DFT results

Q: What does DFT-r2SCAN give for hafnium disulfide [I4_1/amd]?
A: The static dielectric constant used in the polaron calculation is 39.7.

Task: estimate the DFT-r2SCAN result for HgZn3Se4 [P-43m].
Answer: static dielectric constant used in the polaron calculation 12.2

Q: What does DFT-r2SCAN give for KCuSe [P6_3/mmc]?
A: The static dielectric constant used in the polaron calculation is 9.5.

Q: What does DFT-r2SCAN give for SrHg2GeF6 [Fm-3m]?
A: The static dielectric constant used in the polaron calculation is 10.5.

Task: estimate the r2SCAN+rVV10 result for pyrite-type MgSe2 [Pa-3].
Answer: static dielectric constant used in the polaron calculation 9.9

Q: What does DFT-r2SCAN give for magnesium chromate [Cmcm]?
A: The static dielectric constant used in the polaron calculation is 7.4.

Task: estimate the DFT-r2SCAN result for Al2Se3 [Cc].
Answer: static dielectric constant used in the polaron calculation 8.4

Task: estimate the DFT-r2SCAN result for Cu2CdBr4 [I-4].
Answer: static dielectric constant used in the polaron calculation 7.1

Task: estimate the r2SCAN+rVV10 result for Ga4SnTeSe3 [Pnma].
Answer: static dielectric constant used in the polaron calculation 11.6

Task: estimate the DFT-r2SCAN result for HfSeS [P3m1].
Answer: static dielectric constant used in the polaron calculation 27.1

Task: estimate the r2SCAN+rVV10 result for KScSeS [R-3m].
Answer: static dielectric constant used in the polaron calculation 13.0

Task: estimate the DFT-r2SCAN result for KSrP [P-62m].
Answer: static dielectric constant used in the polaron calculation 12.4

Q: What does r2SCAN+rVV10 give for Mg2Zn2TeSe3 [Amm2]?
A: The static dielectric constant used in the polaron calculation is 8.3.